Simulation summary

MACE-MPA-0 (machine-learned potential) run on Ba7SrPd2Au6 in Fmm2 finished: isotropic aggregate VS = 1.361 km s⁻¹, Debye temperature from elastic constants = 140.3 K
DFT-PBEsol run on AsSeCl, neutral As_Se defect in a sheet, 36-atom host supercell (remark: doubtful) finished: work function Φ = 5.51 eV
BEEF-vdW run on Ni3Zn4 in P63/m finished: electronic DOS in a window of about ±0.4 eV centered on the Fermi energy = 0.559 states/eV per atom
DD-r²SCANH run on Cd2HgS2Se in Imm2 finished: theoretical largest gap near EF = 1.375 eV, theoretical HOMO-LUMO gap = 1.375 eV
DFT-PBEsol run on Sr6SeTe5 in C2/m, I substituting for Te (site 1 of 3), 1 in 15 (remark: doubtful) finished: substitutional energy = 0.22 eV
BLYP run on SrPdP(11-20) in P-6m2, d_slab = 10.2 Å (remark: doubtful: it includes the strain energy of another functional's geometry) finished: surface energy per unit area = 0.81 J/m^2
HSEsol run on Co3AlSi5 in C2/c finished: theoretical bandgap energy = 0.00 eV
MACE-MPA-0 (machine-learned potential) run on Fe6Co2Pd3Ni in P4mm finished: shear modulus (VRH average) = 65.86 GPa, VRH-averaged elastic modulus E = 174.5 GPa, elastic constant C11 = 249.2 GPa, elastic constant C12 = 84.42 GPa, elastic constant C13 = 155.8 GPa, elastic constant C33 = 212.6 GPa